1. In$_{3}$S$_{4}$ (space group Fd$\bar{3}$m), -1% biaxial strain in the (001) plane: r²SCAN mean density of states in a window of roughly ±0.4 eV centred on E$_{F}$ 0.327 states/eV per atom, mean biaxial stress (tension positive) -0.541 GPa